Task: estimate the PBE result for the −2.4%-strained heterostructure on GaN with the barrier sequence (AlN)_12(GaN)_2, a top contact of NbC and In incorporated in channel plane 3 (remark: planes in order from the GaN).
Answer: 2DEG sheet density 20.7 10¹²/cm², φb,mean 2.17 eV, minimum intralayer buckling δ_min of the nitride planes 0.61 Å, 2DEG depth 5.98 Å and energy splitting between quantized subbands 1.17 eV